Calculated properties

| Compound | Space group | Method | Result |
|---|---|---|---|
| Ca(HSeO₃)₂·H₂O | P1̄, #2 | r2SCAN meta-GGA | mean atoms-in-molecules (AIM) charge on Ca 1.67 e; mean atoms-in-molecules (AIM) charge on H 0.64 e; mean atoms-in-molecules (AIM) charge on Se 2.08 e; mean atoms-in-molecules (AIM) charge on O -1.20 e |
| KTlGa₂I₄ | P2/m, #10 | r2SCAN+rVV10 shifted to the HSE06 gap | RI (long-wavelength limit) 2.37; optical permittivity ε_opt 5.60; 589 nm refractive index 2.58; long-wavelength birefringence 0.015; Δn at 589 nm 0.020; direct-transition absorption onset at α = 1 × 10⁴ cm⁻¹ 2.59 eV |
| Sr₆Au₅P | Immm, #71 | r2SCAN meta-GGA | formation energy per atom -0.85 eV/atom |
| Cs₂TiSeS₂ | Cmcm, #63 | r2SCAN + spin-orbit coupling | valence-band spin-splitting energy 0.00 meV; valence-band linear Rashba/Dresselhaus spin-splitting coefficient 0.00 eV Å; spin-orbit-induced spin splitting in the conduction band 0.00 meV; k-linear conduction-band spin-splitting coefficient 0.00 eV Å |